First-principles data

According to DFT-HSE06, CuNO3 (space group #167) has a computed minimum vertical band gap of 1.533 eV.
According to PBEsol+DMFT, TiRh4Zn2Ge (space group #123) has a max. long-lived d moment (PM state) of 0.082 Bohr magnetons, a maximum instantaneous local moment of a d shell of 1.540 Bohr magnetons and a mass enhancement factor of 1.113.
At the r²SCAN+D3(BJ)+SOC level, Ga3AlN2As2 (space group Cm) (on the lattice of Ga3AlN2P2) shows an electronic DOS in a window of about ±0.2 eV centered on the Fermi energy of 0.028 states/eV per atom.
At the PET-OMat-S (machine-learned potential) level, Ta3W6NbNi2 (space group #71) (keeping the Ta3W6NbMo2 lattice) (remark: without LO-TO splitting) shows a highest Γ-point phonon frequency of 233 1/cm.
At the MACE-MPA-0 (machine-learned potential) level, Ru2Ga3 (space group #139) shows an average volume per atom of 14.2 A^3/atom.
At the HSEsol level, ordered ZrSe1.5Te0.5 (space group #156) (keeping the Pt2Se3Te lattice) shows a computed VBM–CBM gap of 0.00 eV.
At the PET-OMat-S (machine-learned potential) level, D023 Pd3In (-1% uniaxial strain parallel to [001]) shows a minimum optical phonon frequency ω_min at the Γ point (imaginary modes negative) of 97.30 1/cm.
According to PET-MAD-S 1.6+D3(BJ) (machine-learned potential), ZnBiInS4 (space group #74) (remark: without LO-TO splitting) has a highest Γ-point phonon frequency of 346 1/cm.
At the Stillinger-Weber (force field) level, CdHgZn4Se2Te4 (space group #5) shows an incompressibility of 54 GPa.
At the PET-MAD-S 1.6 (machine-learned potential) level, CdMg4S4Se (space group #160) shows a single-crystal elastic constant C44 of 16.17 GPa, a Poisson's ratio (Voigt–Reuss–Hill average) of 0.352, a longitudinal wave velocity of the polycrystalline aggregate of 5.262 km/s, an aggregate shear-wave velocity V_S of 2.512 km/s and a Debye temperature from elastic wave velocities of 292.1 K.
According to DFT-r2SCAN, zircon-type LuVO4 (-1% uniaxial strain parallel to [110]) has a strain-induced change in total energy of 0.323 meV/atom and a uniaxial tensile stress (negative in compression) of -0.805 GPa.
According to DFT-PBEsol, Fr2AgBiBr2Cl4 (space group #139) has a computed VBM–CBM gap of 1.36 eV.
At the DFT-HSE06 level, CrPt2Ni (space group #123) shows an average volume per atom of 14.0 A^3/atom.
According to DFT (LDA), CrMoNi8 (space group #83) has a ΔH_f of -0.08 eV/atom.
According to DFT-r2SCAN, MgO2 (space group #205) (-1% (001) biaxial strain) (remark: without LO-TO splitting) has a highest Γ-point phonon frequency of 917 1/cm.
At the GFN1-xTB (tight binding) level, Ga6AlN7 (space group #119) shows an incompressibility of 98 GPa.
According to DFT-PBEsol, BaCaZnAs2 (space group #36) has a hole eff. mass (directional harmonic avg.) of 0.247 m0, a G_H of 29.81 GPa, a VRH-averaged elastic modulus E of 74.07 GPa, a Poisson's ratio (Voigt–Reuss–Hill average) of 0.242 and a longitudinal wave velocity of the polycrystalline aggregate of 4.164 km/s.
At the vdW-DF2 level, IrNiSb (space group P4/nmm) shows an electronic DOS in a window of about ±0.2 eV centered on the Fermi energy of 0.327 states/eV per atom.
According to DD-r²SCANH, Sc2AlN3 (space group #12) (sheared by +2.25% between the [010] and [100] axes) has a computed VBM–CBM gap of 1.52 eV.
According to DFT-r2SCAN, Zr3Ru6Sn2Ge (space group #71) has a ρ_calc of 10.18 g/cm3, a mean nearest-neighbour distance of 2.728 angstrom, an a of 4.507 angstrom, a lattice parameter b of 6.377 angstrom, a lattice parameter c of 13.51 angstrom and a mean nearest-neighbour (NN) distance of tin for a coordination number of 8 of 2.778 angstrom.
At the DFT (LDA) level, HgF (space group #139) (under 8 GPa) (remark: doubtful: it relaxed to a cell whose proportions differ from the given one's by over 8%; without LO-TO splitting) shows a highest Γ-point phonon frequency of 347 1/cm.
According to DFT-PBEsol, ordered Cs0.25K0.75H (space group #139) (+0.8% (001) biaxial strain) has a minimum optical phonon frequency ω_min at the Γ point (imaginary modes negative) of 57.50 1/cm, an average ε_∞ of 2.971, a directionally averaged long-wavelength refractive index of 1.724 and a birefringence Δn (n_e − n_o) of -0.007.
At the HSE12 level, CoNi3In4 (space group #229) shows a computed VBM–CBM gap of 0.00 eV.
According to TASK, Rb5AuO2Te (space group P4/mmm) (on the lattice of K5AuO2Te) has a computed minimum vertical band gap of 2.965 eV.